First-principles data

[PBEsol on HSE06 geometries] C (Fd-3m), O on C's site next to a vacancy of C, charge +1, spin 1/2, about Cs symmetry, nucleus: C with 4 C at 1.54 to 1.56 Å, 2.43 Å from the atom with the most spin, mean of 2 alike (remark: may be spin-contaminated): isotropic HFCC for ¹³C = 21.6 MHz, ¹³C anisotropic hyperfine parameter b (A∥ = a + 2b) = 3.49 MHz, local spin population from Voronoi analysis = 0.027 electrons
[HSE06] 4H-silicon carbide, S(C)–O(i) complex, 4H polytype, charge +1, spin 1/2, on the quasi-cubic site of C, about C1 symmetry, nucleus: C with 4 Si at 1.87 to 1.89 Å, 2.75 Å from the atom with the most spin (remark: this charge is never the stable one): isotropic HFCC for ¹³C = 23.5 MHz, ¹³C anisotropic hyperfine parameter b (A∥ = a + 2b) = 4.45 MHz, local spin population from Voronoi analysis = 0.042 electrons, atomic s spin population ρs (PAW sphere) = 0.004 electrons, p-projected spin magnetization within the atom's PAW sphere = 0.022 electrons